Relaxed structures from a DFT study of Ga on Al's site near the interface of amorphous Al2O3 on amorphous InGaZn4O7

They can include metastable forms and reference structures, such as a clean host or a free molecule. Learned potentials proposed many of the starting structures, and made any amorphous part.

A periodic cell (Al51Ga12In11O155Zn44), relaxed in r2SCAN:
273
Lattice="11 0 0 0 11 0 0 0 25.5228" pbc="T T T"
Al 3.583 1.363 0.04
Zn 3.521 4.406 0.071
Zn 0.511 1.31 0.208
O 5.499 4.102 0.233
O 8.573 7.725 0.189
Al 10.652 4.544 0.347
Zn 2.232 6.965 0.364
Zn 10.537 7.907 0.434
Zn 5.064 8.598 0.402
Ga 6.557 0.497 0.606
In 7.554 5.741 0.586
O 6.899 9.72 0.732
O 3.179 8.838 0.774
Zn 8.587 2.31 1.39
O 6.012 7.148 1.419
O 2.951 5.612 1.463
O 3.936 1.886 1.694
O 10.386 1.546 1.84
O 7.741 3.983 2.061
O 0.85 7.614 2.076
O 6.821 1.408 2.169
O 10.812 4.466 2.151
In 7.705 8.376 2.19
In 5.668 3.237 2.298
Zn 4.448 6.509 2.382
Zn 1.31 5.699 2.582
O 8.725 6.578 2.553
Zn 2.343 8.901 2.626
Zn 10.695 10.889 2.814
O 9.507 9.355 2.966
O 1.655 10.684 3.028
Ga 3.031 0.961 3.051
Zn 0.311 2.77 3.16
O 4.835 4.89 3.361
Zn 10.465 7.676 3.522
In 8.931 4.805 3.64
O 3.78 7.911 3.614
O 6.928 9.564 3.691
O 2.142 2.439 3.8
O 4.387 10.986 3.815
Zn 6.295 0.626 3.879
O 5.432 2.517 4.415
O 1.921 5.464 4.449
Zn 5.221 8.971 4.457
Ga 8.63 10.01 4.619
O 10.187 3.357 4.717
In 3.397 3.844 4.7
O 10.268 0.159 4.803
O 0.913 8.373 4.832
Zn 5.71 5.765 4.865
O 9.935 6.302 5.053
Zn 2.592 7.294 5.071
Zn 1.007 10.319 5.24
O 7.543 5.013 5.27
O 7.653 0.44 5.364
O 6.349 7.39 5.59
Zn 4.302 0.57 5.69
In 0.359 4.82 5.759
O 8.913 8.641 5.824
Zn 9.431 1.584 5.911
Ga 8.123 6.856 5.928
O 4.627 4.671 6.122
O 2.451 0.264 6.163
In 6.441 3.251 6.189
O 5.026 9.774 6.223
In 10.755 7.947 6.596
O 1.838 3.585 6.654
O 3.266 7.722 6.822
Zn 6.633 10.798 6.92
Zn 1.528 1.655 7.022
O 5.409 1.465 7.054
O 8.203 2.482 7.137
Zn 5.367 8.159 7.257
O 0.58 6.168 7.431
O 0.792 9.522 7.414
Zn 2.872 9.613 7.374
O 10.714 1.49 7.588
O 8.735 6.875 7.746
Zn 4.682 5.122 8.003
O 6.25 4.04 8.222
Zn 2.358 6.797 8.219
O 6.759 9.6 8.425
Zn 9.711 2.873 8.536
Ga 1.985 3.84 8.519
O 5.594 6.762 8.55
Zn 4.246 1.186 8.583
Zn 0.065 10.839 8.62
Zn 7 2.343 8.781
O 2.574 2.123 8.884
Zn 7.303 5.625 8.859
Zn 10.243 5.725 8.939
O 3.863 10.3 8.923
O 3.113 5.13 9.142
In 8.358 8.5 9.161
O 8.796 4.469 9.342
O 0.401 4.009 9.403
O 9.53 10.141 9.676
O 2.354 7.74 9.84
O 5.702 1.388 9.936
O 8.567 2.04 10.062
Zn 5.704 10.223 10.074
O 10.423 7.154 10.241
O 1.177 10.972 10.239
O 7.53 7.073 10.431
Zn 5.526 7.278 10.407
In 2.853 9.609 10.683
Ga 8.569 0.37 10.81
In 2.153 1.698 10.971
Ga 1.071 7.269 11.037
Ga 8.428 3.676 11.099
Zn 3.47 5.107 11.228
O 6.608 3.908 11.342
O 4.769 8.842 11.254
O 7.194 10.342 11.338
Ga 5.423 2.474 11.386
Zn 0.411 4.402 11.362
Zn 10.799 9.996 11.394
O 3.718 3.184 11.513
Zn 8.979 6.947 11.741
O 3.482 0.312 11.819
O 9.608 4.938 11.833
O 1.698 5.778 12.029
O 4.942 6.136 11.951
O 1.191 8.814 12.03
O 0.734 2.668 12.149
O 9.785 0.427 12.173
O 9.396 8.649 12.646
Zn 6.479 5.305 12.769
O 8.452 2.633 12.874
Zn 4.742 7.84 12.987
Zn 7.743 9.584 13.024
O 5.647 1.616 13.122
Ga 10.188 1.988 13.122
Al 4.129 0.531 13.416
O 8.009 6.235 13.612
Zn 0.011 8.587 13.675
Zn 9.67 5.274 13.784
O 3.006 7.539 13.859
Zn 4.321 3.267 14.037
Al 1.996 6.08 13.993
Ga 7.121 2.41 14.116
Zn 1.584 2.684 14.123
O 6.34 8.307 14.12
O 2.74 4.443 14.193
O 0.206 6.67 14.201
O 3.209 1.668 14.295
O 6.197 4.066 14.324
O 4.235 9.985 14.336
O 0.215 1.232 14.393
O 10.521 3.71 14.369
O 7.222 10.617 14.619
O 1.233 9.61 14.826
Al 2.858 8.92 14.931
Al 7.592 7.314 14.976
Al 5.791 9.747 15.264
Al 0.366 10.989 15.54
O 7.788 1.869 15.774
O 1.814 6.018 15.948
O 9.063 7.828 15.86
Al 8.127 0.164 16.003
Al 5.901 4.763 16.046
O 4.372 5.718 15.975
Al 0.168 6.715 16.031
O 9.721 10.419 15.986
O 4.601 3.254 16.146
Al 10.754 3.757 16.089
Al 2.964 4.466 16.101
O 1.504 3.261 16.209
O 6.891 6.344 16.255
O 5.34 0.149 16.564
O 10.089 5.403 16.551
O 3.19 8.427 16.582
O 6.369 8.882 16.71
O 0.938 0.526 17.03
O 7.381 4.125 16.979
Al 9.741 8.967 17.008
Al 4.85 1.782 17.089
O 0.335 8.177 17.076
O 9.861 2.82 17.216
Al 3.538 6.516 17.383
Al 1.65 1.994 17.47
Al 7.969 2.518 17.537
Al 8.504 5.393 17.484
Al 6.447 7.456 17.817
Al 1.92 8.659 17.829
O 7.747 10.985 17.758
O 3.303 1.522 17.924
O 3.077 4.755 17.881
Al 6.081 10.241 17.996
O 6.168 2.304 18.213
O 5.049 6.537 18.42
O 7.809 6.604 18.593
O 2.462 7.216 18.618
O 9.508 9.41 18.73
O 1.126 2.951 18.847
O 2.156 10.049 18.847
O 9.168 4.549 19.022
O 8.798 1.887 19.111
Al 10.229 3.067 19.054
O 5.987 8.808 19.088
Al 3.298 0.337 19.249
Al 8.95 0.125 19.327
O 5.06 0.098 19.363
Al 2.502 4.18 19.409
Al 5.725 3.085 19.714
O 6.461 4.676 20.047
O 1.171 5.303 20.03
O 3.933 3.142 20.067
Al 8.194 5.513 20.146
Al 5.196 5.92 20.071
O 0.722 8.38 20.138
Al 9.994 8.39 20.099
Al 2.05 6.964 20.321
O 10.607 0.338 20.427
Al 1.119 10.156 20.453
O 3.573 5.624 20.636
O 9.294 6.898 20.566
Al 5.003 8.641 20.551
O 7.725 10.746 20.604
O 2.417 0.433 20.784
O 10.616 3.106 20.844
Al 6.076 0.363 20.905
O 3.281 8.363 20.974
O 5.865 2.082 21.151
O 5.826 7.156 21.182
Al 0.651 4.388 21.409
O 9.605 9.196 21.613
O 5.328 9.935 21.69
Al 10.672 1.61 21.765
Al 4.179 2.696 21.848
O 2.26 3.733 22.042
O 8.448 5.273 22.073
O 1.8 6.633 22.136
Al 8.07 9.899 22.175
Al 8.997 6.994 22.302
O 1.017 9.985 22.362
Al 3.291 5.382 22.509
Al 2.338 0.327 22.568
O 3.961 1.147 22.74
Al 2.902 8.113 22.742
O 4.684 4.161 22.796
O 7.627 8.091 22.768
O 1.066 1.61 22.949
O 9.35 2.134 22.878
O 6.846 0.269 22.952
O 10.914 4.698 22.997
Al 5.924 7.292 23.054
O 4.172 6.906 23.163
Al 9.014 4.031 23.261
O 10.38 7.44 23.306
Al 10.591 9.287 23.282
Al 5.033 10.592 23.397
O 7.28 3.287 23.546
O 3.26 9.856 23.512
Al 7.827 1.613 23.62
Al 0.8 6.312 23.676
Al 1.629 3.301 23.78
O 8.957 10.064 23.783
Al 5.964 4.316 24.012
O 2.296 5.12 24.098
O 6.548 5.985 24.134
O 5.769 8.879 24.115
O 1.887 7.868 24.231
O 3.064 2.758 24.716
Ga 7.706 8.974 24.66
O 0.243 9.552 25.038
Al 2.079 9.576 25.007
O 5.025 0.432 25.086
O 9.064 4.541 25.072
O 0.48 3.155 25.187
O 7.984 1.334 25.337
O 0.305 6.118 25.439
O 2.149 0.324 25.512

A periodic cell (Al51Ga12In11O155Zn44), relaxed in HSE06:
273
Lattice="11 0 0 0 11 0 0 0 25.5228" pbc="T T T"
Al 3.616 1.345 0.035
Zn 3.57 4.383 0.036
Zn 0.556 1.339 0.19
O 5.521 3.898 0.167
O 8.602 7.746 0.237
Al 10.692 4.588 0.327
Zn 2.268 6.954 0.329
Zn 5.092 8.634 0.377
Ga 6.624 0.507 0.508
Zn 10.558 7.914 0.459
O 6.935 9.727 0.638
In 7.574 5.815 0.676
O 3.196 8.825 0.768
Zn 8.619 2.288 1.411
O 3 5.608 1.422
O 6.017 7.185 1.42
O 3.964 1.859 1.691
O 10.434 1.551 1.829
O 6.87 1.37 2.109
O 7.775 3.978 2.06
O 10.873 4.477 2.109
O 0.86 7.601 2.105
In 7.739 8.438 2.143
In 5.719 3.2 2.269
Zn 4.462 6.52 2.381
Zn 1.364 5.704 2.564
O 8.649 6.581 2.593
Zn 2.361 8.897 2.608
Zn 10.724 10.897 2.812
Ga 3.058 0.959 3.048
O 9.533 9.363 2.959
O 1.684 10.682 3.041
Zn 0.339 2.798 3.151
O 4.874 4.875 3.314
Zn 10.48 7.691 3.55
O 3.794 7.913 3.619
In 8.935 4.813 3.652
O 6.954 9.579 3.657
O 4.407 0.015 3.843
O 2.183 2.45 3.79
Zn 6.314 0.643 3.858
O 5.545 2.54 4.367
O 1.958 5.462 4.442
Zn 5.275 8.947 4.447
In 3.438 3.86 4.639
Ga 8.642 10.006 4.604
O 10.216 3.397 4.687
O 10.275 0.157 4.796
Zn 5.756 5.717 4.844
O 0.919 8.372 4.869
O 9.959 6.298 5.042
Zn 2.606 7.312 5.079
Zn 1.007 10.314 5.228
O 7.577 5.009 5.292
O 7.672 0.422 5.365
O 6.349 7.366 5.569
Zn 4.263 0.484 5.725
In 0.391 4.832 5.741
O 8.926 8.623 5.785
Zn 9.419 1.538 5.948
Ga 8.124 6.857 5.914
O 4.637 4.638 6.09
O 2.413 0.233 6.208
In 6.447 3.219 6.189
O 5.073 9.744 6.207
In 10.742 7.932 6.604
O 1.806 3.587 6.68
O 3.247 7.726 6.849
Zn 6.626 10.803 6.916
O 5.374 1.459 7.028
Zn 1.52 1.664 7.042
O 8.19 2.458 7.151
Zn 5.331 8.132 7.238
O 0.565 6.16 7.428
Zn 2.785 9.591 7.445
O 0.744 9.479 7.472
O 10.703 1.472 7.607
O 8.735 6.907 7.736
Zn 4.685 5.118 7.978
O 6.255 4.044 8.196
Zn 2.33 6.791 8.243
Ga 1.971 3.839 8.535
O 5.601 6.757 8.545
O 6.762 9.643 8.451
Zn 4.238 1.188 8.585
Zn 9.705 2.862 8.558
Zn 0.044 10.829 8.652
Zn 6.998 2.371 8.81
Zn 7.31 5.63 8.843
O 2.56 2.125 8.903
O 3.839 10.305 8.93
Zn 10.249 5.724 8.965
O 3.117 5.124 9.122
In 8.329 8.516 9.142
O 0.398 4.014 9.43
O 8.79 4.471 9.353
O 9.508 10.126 9.7
O 5.688 1.407 9.939
O 2.361 7.743 9.863
O 8.563 2.045 10.085
Zn 5.704 10.243 10.096
O 10.459 7.126 10.279
O 1.175 10.966 10.261
O 7.542 7.096 10.42
Zn 5.533 7.28 10.407
In 2.851 9.615 10.695
Ga 8.57 0.373 10.826
In 2.146 1.691 10.986
Ga 8.426 3.68 11.117
Ga 1.098 7.264 11.074
Zn 3.475 5.104 11.239
O 4.765 8.846 11.247
Ga 5.406 2.472 11.401
O 6.608 3.892 11.366
Zn 0.408 4.403 11.395
Zn 10.787 9.97 11.406
O 7.182 10.386 11.372
O 3.706 3.181 11.503
Zn 8.989 6.959 11.735
O 3.482 0.316 11.825
O 9.601 4.935 11.854
O 4.948 6.144 11.952
O 1.713 5.771 12.058
O 1.204 8.815 12.05
O 9.795 0.428 12.174
O 0.731 2.658 12.159
O 9.413 8.655 12.657
Zn 6.472 5.3 12.786
O 8.465 2.637 12.897
Zn 4.735 7.854 12.985
Zn 7.752 9.587 13.031
O 5.63 1.633 13.139
Ga 10.192 1.975 13.127
Al 4.116 0.537 13.425
O 8 6.241 13.62
Zn 0.029 8.584 13.701
Zn 9.668 5.289 13.806
O 3.012 7.54 13.889
Al 2.014 6.076 14.04
Ga 7.117 2.421 14.119
Zn 4.311 3.255 14.086
O 6.343 8.332 14.108
Zn 1.566 2.699 14.154
O 2.732 4.436 14.237
O 0.232 6.675 14.242
O 3.186 1.666 14.29
O 6.186 4.067 14.343
O 4.229 9.992 14.345
O 0.195 1.254 14.428
O 10.548 3.744 14.399
O 7.216 10.642 14.615
O 1.244 9.637 14.848
Al 7.566 7.32 14.978
Al 2.859 8.926 14.953
Al 5.793 9.767 15.257
Al 0.372 0.009 15.567
O 7.8 1.89 15.771
O 9.033 7.834 15.848
Al 8.129 0.183 15.987
O 4.346 5.69 16.014
O 1.829 6.01 15.998
O 9.718 10.428 15.963
Al 10.766 3.785 16.115
Al 5.895 4.777 16.059
Al 0.198 6.712 16.063
O 4.591 3.245 16.165
Al 2.967 4.437 16.152
O 6.812 6.377 16.234
O 1.497 3.263 16.265
O 5.331 0.166 16.558
O 10.104 5.428 16.59
O 3.18 8.413 16.596
O 6.357 8.901 16.702
O 7.396 4.161 16.974
Al 9.731 8.968 16.966
O 0.908 0.548 17.069
Al 4.843 1.784 17.116
O 0.33 8.192 17.07
O 9.852 2.885 17.245
Al 3.503 6.492 17.404
Al 1.62 2.007 17.535
Al 7.966 2.545 17.523
Al 8.543 5.375 17.537
O 7.736 0.007 17.727
Al 6.412 7.459 17.794
Al 1.92 8.65 17.836
O 3.287 1.538 17.943
O 3.069 4.727 17.936
Al 6.08 10.246 17.976
O 6.171 2.342 18.206
O 5.015 6.562 18.435
O 7.773 6.601 18.567
O 2.415 7.193 18.625
O 9.485 9.434 18.664
O 2.218 10.037 18.837
O 1.093 2.946 18.927
O 8.792 1.901 19.081
Al 10.197 3.081 19.098
O 9.16 4.577 19.09
O 5.978 8.822 19.076
Al 8.94 0.141 19.23
Al 3.329 0.341 19.247
O 5.088 0.137 19.319
Al 2.507 4.187 19.489
Al 5.74 3.099 19.718
O 3.945 3.108 20.109
O 6.446 4.694 20.052
O 1.132 5.296 20.068
Al 8.177 5.626 20.145
Al 5.181 5.93 20.073
O 0.731 8.414 20.137
Al 10.005 8.504 20.053
O 10.672 0.257 20.26
Al 2.024 6.957 20.331
Al 1.178 10.148 20.415
O 9.339 6.992 20.454
O 7.756 10.809 20.545
O 3.562 5.574 20.634
Al 5.038 8.641 20.564
O 2.443 0.424 20.78
Al 6.106 0.343 20.855
O 10.529 3.039 20.935
O 3.31 8.33 20.974
O 5.91 2.067 21.143
O 5.839 7.153 21.183
Al 0.564 4.37 21.422
O 9.523 9.186 21.631
O 5.289 9.989 21.648
Al 10.742 1.438 21.657
Al 4.27 2.63 21.845
O 2.177 3.767 22.042
O 8.371 5.55 22.016
O 1.826 6.637 22.134
Al 9.029 7.3 22.171
Al 8.421 10.499 22.205
O 0.954 10.07 22.346
O 9.225 1.153 22.5
Al 3.276 5.329 22.503
Al 2.348 0.322 22.569
Al 2.976 8.065 22.739
O 3.958 1.149 22.761
O 4.713 4.078 22.82
O 1.064 1.615 22.923
O 7.611 7.946 22.944
O 6.843 0.313 22.983
O 10.778 4.82 22.96
Al 5.961 7.219 23.075
O 4.202 6.814 23.155
Al 8.947 4.593 23.34
O 10.425 7.494 23.27
O 7.554 3.382 23.409
Al 10.64 9.304 23.36
Al 5.062 10.562 23.373
Al 7.894 1.657 23.542
O 3.247 9.853 23.477
Al 0.812 6.356 23.647
Al 1.642 3.264 23.764
O 9.021 10.003 23.869
Al 6.043 4.228 24.002
O 2.277 5.089 24.085
O 5.697 8.86 24.072
O 6.547 5.89 24.207
O 1.935 7.869 24.204
Ga 7.722 8.903 24.564
O 3.008 2.732 24.759
Al 2.126 9.571 24.998
O 5.045 0.42 25.066
O 0.386 3.161 25.087
O 9.076 4.751 25.122
O 0.31 9.534 25.077
O 8.005 1.457 25.268
O 0.355 6.153 25.417
O 2.175 0.317 25.509

A periodic cell (Al51Ga12In11O155Zn44), relaxed in HSE06:
273
Lattice="11 0 0 0 11 0 0 0 25.5228" pbc="T T T"
Zn 2.449 6.784 0.026
Al 3.586 1.299 0.1
Zn 3.585 4.28 0.086
O 2.145 0.284 0.207
Zn 0.583 1.394 0.249
O 5.549 3.891 0.186
Zn 5.083 8.587 0.207
Al 10.677 4.633 0.328
Ga 6.625 0.447 0.426
O 8.758 7.748 0.365
O 6.9 9.629 0.406
Zn 10.694 7.91 0.597
In 7.486 5.725 0.718
O 3.178 8.738 0.702
O 5.947 7.209 1.311
Zn 8.619 2.189 1.43
O 3.005 5.604 1.391
O 3.974 1.856 1.727
O 10.439 1.528 1.87
O 6.846 1.243 2.061
O 7.793 3.836 2.091
O 10.852 4.521 2.118
In 7.691 8.386 2.126
O 0.829 7.62 2.224
In 5.744 3.131 2.285
Zn 4.462 6.512 2.356
Zn 1.379 5.742 2.522
Zn 2.402 8.861 2.548
O 8.278 6.441 2.607
Zn 10.725 10.861 2.814
O 9.517 9.318 2.954
Ga 3.044 0.941 3.066
O 1.69 10.628 3.09
Zn 0.329 2.82 3.151
O 4.889 4.855 3.284
In 8.917 4.771 3.65
O 3.798 7.892 3.614
O 6.938 9.565 3.605
Zn 10.549 7.766 3.701
Zn 6.294 0.608 3.85
O 2.173 2.44 3.791
O 4.386 10.996 3.861
O 5.581 2.51 4.357
O 1.964 5.468 4.421
Zn 5.284 8.912 4.443
In 3.433 3.869 4.615
Ga 8.633 9.99 4.581
O 10.22 3.382 4.701
O 10.279 0.13 4.792
Zn 5.791 5.686 4.808
O 9.939 6.283 4.965
O 0.937 8.376 5.004
Zn 2.621 7.308 5.091
Zn 1.053 10.328 5.164
O 7.671 0.397 5.342
O 7.59 4.972 5.328
O 6.362 7.342 5.549
In 0.392 4.847 5.718
O 8.947 8.601 5.742
Zn 4.254 0.434 5.752
Zn 9.426 1.52 5.939
Ga 8.139 6.839 5.891
O 4.646 4.624 6.065
O 2.401 0.201 6.24
In 6.448 3.198 6.189
O 5.12 9.723 6.193
O 1.802 3.587 6.667
In 10.716 7.963 6.709
O 3.266 7.723 6.862
Zn 6.644 10.801 6.92
O 5.368 1.44 7.026
Zn 1.521 1.665 7.036
O 8.179 2.411 7.155
Zn 5.334 8.115 7.227
O 0.563 6.15 7.414
Zn 2.744 9.566 7.495
O 10.704 1.471 7.601
O 0.746 9.435 7.63
O 8.777 6.937 7.718
Zn 4.684 5.108 7.954
O 6.248 4.028 8.191
Zn 2.331 6.784 8.243
Zn 9.693 2.855 8.546
Ga 1.966 3.837 8.523
O 5.612 6.743 8.536
O 6.775 9.648 8.46
Zn 4.233 1.185 8.588
Zn 0.039 10.863 8.687
Zn 6.99 2.357 8.812
Zn 7.297 5.618 8.848
O 2.557 2.125 8.899
O 3.84 10.302 8.938
Zn 10.25 5.713 8.96
O 3.12 5.117 9.107
In 8.335 8.521 9.162
O 8.784 4.47 9.335
O 0.394 4.012 9.423
O 9.501 10.141 9.72
O 5.681 1.406 9.944
O 2.385 7.731 9.868
O 8.561 2.048 10.087
Zn 5.702 10.244 10.098
O 10.455 7.128 10.261
O 1.179 10.986 10.288
O 7.538 7.088 10.414
Zn 5.523 7.281 10.396
In 2.85 9.617 10.707
Ga 8.559 0.382 10.843
In 2.158 1.703 10.993
Ga 8.421 3.682 11.111
Ga 1.094 7.268 11.055
Zn 3.472 5.111 11.232
O 4.766 8.845 11.248
Ga 5.407 2.474 11.404
O 6.604 3.9 11.356
Zn 0.406 4.405 11.386
Zn 10.787 9.992 11.416
O 7.169 10.396 11.384
O 3.707 3.188 11.499
Zn 8.987 6.957 11.729
O 3.492 0.32 11.832
O 9.596 4.939 11.839
O 4.946 6.149 11.944
O 1.705 5.775 12.046
O 1.197 8.815 12.035
O 9.784 0.438 12.191
O 0.733 2.668 12.162
O 9.404 8.656 12.641
Zn 6.47 5.307 12.779
O 8.459 2.647 12.892
Zn 4.735 7.854 12.986
Zn 7.752 9.591 13.035
O 5.631 1.645 13.146
Ga 10.189 1.992 13.134
Al 4.119 0.539 13.434
O 7.999 6.248 13.616
Zn 0.019 8.575 13.68
Zn 9.66 5.288 13.795
O 3.008 7.541 13.881
Al 2.001 6.083 14.021
Ga 7.121 2.438 14.126
Zn 1.573 2.704 14.145
Zn 4.319 3.259 14.088
O 6.345 8.331 14.116
O 2.746 4.452 14.218
O 0.214 6.674 14.218
O 3.19 1.672 14.295
O 6.194 4.086 14.341
O 4.224 9.988 14.349
O 0.206 1.251 14.416
O 10.531 3.739 14.389
O 7.224 10.64 14.618
O 1.233 9.612 14.829
Al 7.578 7.325 14.979
Al 2.854 8.916 14.959
Al 5.795 9.771 15.252
Al 0.366 10.989 15.535
O 7.806 1.902 15.775
O 9.056 7.842 15.84
Al 8.126 0.195 15.992
O 4.358 5.727 16.012
O 1.803 6.013 15.966
Al 0.175 6.725 16.045
O 9.713 10.433 15.963
Al 10.76 3.803 16.105
Al 2.964 4.475 16.12
Al 5.896 4.79 16.06
O 1.495 3.274 16.228
O 4.604 3.268 16.159
O 6.846 6.386 16.256
O 5.348 0.187 16.528
O 10.086 5.44 16.576
O 3.167 8.408 16.606
O 6.34 8.904 16.709
O 0.935 0.497 17.032
O 7.394 4.174 16.972
Al 9.742 8.977 16.972
Al 4.854 1.799 17.108
O 0.334 8.183 17.088
O 9.864 2.894 17.239
Al 3.53 6.507 17.434
Al 1.609 1.982 17.458
Al 7.985 2.572 17.531
Al 8.521 5.409 17.527
O 7.733 0.008 17.731
Al 6.417 7.475 17.816
O 3.276 1.55 17.892
O 3.069 4.752 17.893
Al 1.92 8.645 17.863
Al 6.065 10.257 17.956
O 6.176 2.366 18.207
O 5.042 6.552 18.458
O 7.788 6.641 18.591
O 2.486 7.237 18.691
O 9.486 9.43 18.669
O 1.096 2.889 18.864
O 2.208 10.038 18.861
O 8.805 1.925 19.082
Al 10.221 3.115 19.107
O 9.136 4.583 19.073
O 5.939 8.848 19.089
O 5.053 0.181 19.236
Al 8.942 0.16 19.234
Al 3.287 0.379 19.22
Al 2.448 4.12 19.377
Al 5.725 3.14 19.706
O 1.155 5.242 19.922
O 3.919 3.147 20.047
Al 10.001 8.464 20.042
O 6.447 4.721 20.076
Al 5.183 5.957 20.117
O 10.627 0.297 20.248
Al 8.182 5.626 20.157
O 0.73 8.42 20.174
Al 2.063 6.913 20.39
Al 1.13 10.18 20.413
O 9.384 6.939 20.491
O 7.716 10.86 20.525
Al 5.024 8.674 20.593
Al 6.064 0.402 20.737
O 3.573 5.617 20.678
O 2.392 0.489 20.752
O 10.614 3.136 20.93
O 5.86 2.094 21.119
O 5.866 7.201 21.22
O 3.333 8.295 21.159
Al 0.65 4.547 21.455
Al 10.717 1.519 21.641
O 9.381 9.153 21.572
O 5.214 10.112 21.578
Al 4.169 2.685 21.802
O 2.235 3.694 22.07
O 8.285 5.623 22.067
O 1.59 6.252 22.052
Al 8.948 7.367 22.177
Al 8.403 10.544 22.177
O 0.868 10.165 22.292
O 9.177 1.213 22.443
Al 2.279 0.398 22.539
Al 3.235 5.275 22.512
O 3.916 1.207 22.721
O 4.712 4.047 22.827
O 6.838 0.289 23.044
O 1.005 1.646 22.966
O 10.717 4.787 23.011
Al 3.417 8.253 22.971
Al 5.94 7.164 23.094
O 7.551 8.014 23.118
O 4.193 6.634 23.185
O 10.377 7.535 23.258
Al 4.987 10.701 23.301
O 7.546 3.393 23.429
Al 8.912 4.631 23.363
Al 10.717 9.315 23.353
Al 7.883 1.671 23.538
O 3.109 10.067 23.533
Al 0.738 6.373 23.608
Al 1.615 3.257 23.792
O 5.144 8.772 23.773
O 9.146 10.08 23.822
Al 6.023 4.214 23.996
O 2 7.88 24.023
O 2.284 5.046 24.138
O 6.548 5.87 24.234
Ga 8.069 8.89 24.646
O 2.959 2.663 24.805
Al 2.112 9.595 25.026
O 5.007 0.407 25.056
O 0.373 3.185 25.137
O 9.054 4.804 25.149
O 0.341 9.477 25.077
O 8.025 1.418 25.256
O 0.401 6.186 25.406
